Compound	Space group	Theory	Remark	Energy of mixing from SeS2 and NbS2 in the C2 structure [meV/atom]
NbSeS₄	No. 15	rev-vdW-DF2	doubtful: the cell and its end members may not have kept one structure	122.4